formula; symmetry; system; method; remark; result
an O vacancy near the interface of SiO2 on Si3N4; -; 1.5 Å into the amorphous SiO2 from interface 1, at a site bonded to 2 Si; HSE06; "one site in one model; one charge is only metastable; includes a wider rearrangement of the stack; the carrier is trapped on other atoms nearby; this method missed its lab check"; "E(+1/0) − EV, with EV of amorphous Si₃N₄ -1.01 eV; (+1/0) charge transition level below the CBM of amorphous Si₃N₄ 5.45 eV; E(+1/0) − EV, with EV of amorphous SiO₂ 1.40 eV; (+1/0) charge transition level below the CBM of amorphous SiO₂ 6.07 eV"
isolated slab with 5 metal-atom layers built from bulk Fm-3m ZrO₂ in the (111) orientation; -; double-sided H₂O adsorption, 2 per side per 45 Å² cell; r²SCAN on r²SCAN+rVV10 geometries; "the same calculation in r2SCAN+rVV10 missed its lab check; the film left that phase as it relaxed, and what it became depends on the search; the bare film was held to its symmetry"; ΔE per adsorbed H₂O with respect to the clean film (negative when adsorption is favored) -1.502 eV
4H-SiC; P63mc; Fe on Si's site, 4H polytype, hexagonal (h) Si site, neutral, 1e20 defects/cm³; r²SCAN + T-matrix and Boltzmann transport; this method missed its lab check; "phonon thermal conductivity normal to the c-axis at room temperature 260 W/(m K); κph(300 K) along c 228 W/(m K)"
zinc-blende SiGe; F-43m; interstitial B, an ordered alloy, net spin 0 μB at charge +1 and 1 μB at charge 0, in a metastable form at charge 0; DD-r²SCAN; "one charge is never the lowest (negative U); from an extrapolated curve; such values missed their lab check"; "Franck–Condon shift dFC in charge state 0, from the geometry of charge state +1 0.61 eV; dimensionless Huang–Rhys coupling constant S for the defect relaxing in charge state 0 from its charge +1 geometry 36"